Simulation summary

crystal & symmetry & system & method & remark & result & lab value \\
\hline
IrIn & Pm-3m & - & PBE & - & lattice constant a 3.257 angstrom; ρ 14.76 g cm⁻³; average nearest-neighbor distance 2.820 angstrom; minimum distance from Ir to its nearest neighbors 2.820 angstrom; longest Ir–X distance (X = first-shell neighbor) 2.820 angstrom & - \\
AuIn & Pm-3m & - & PBE+D3(BJ) & doubtful: it includes the strain energy of another functional's geometry & formation energy from the elements -0.08 eV atom⁻¹ & AuIn (phase not stated): formation enthalpy -10.8 kcal/mol (298.15 K) \\
MgZnO$_{2}$ & Pmn2$_{1}$ & - & PBEsol & - & theoretical band gap 1.70 eV & Mg0.5Zn0.5O (alloy): band gap 4.5 eV (film, metastable solid solution) \\
Cu$_{2}$TiP$_{2}$Cl$_{2}$ & Fmm2 & lattice fixed to that of Cu$_{2}$SiP$_{2}$Cl$_{2}$ & PBE+D3(BJ) & - & average nearest-neighbor distance 2.195 angstrom; avg. NN distance at the Ti site (4 neighbors) 2.283 angstrom & - \\